First-principles data

Crystal; Symmetry; Case; Method; Remark; Principal ²⁷Al hyperfine value (smallest in size) [MHz]; Principal ²⁷Al hyperfine value (middle in size) [MHz]; Principal ²⁷Al hyperfine value (largest in size) [MHz]
wurtzite aluminum nitride; -; hydrogen interstitial adjacent to hafnium incorporated on the aluminum sublattice, charge -1, spin 1/2, about C1 symmetry, nucleus: Al with 4 N at 1.87 to 1.90 Å, 5.25 Å from the atom with the most spin; HSE06 hybrid DFT; "rough, as it's sensitive to the k-mesh; the isotropic part lacks core polarization"; 30.6; 30.6; 34.2
α-alumina; R-3c; chromium incorporated on the aluminum sublattice, charge +1, spin 1, about C1 symmetry, nucleus: Al with 6 O at 1.83 to 2.02 Å, 2.83 Å from the atom with the most spin; HSE06 hybrid DFT; the isotropic part lacks core polarization; 2.27; 2.30; 5.06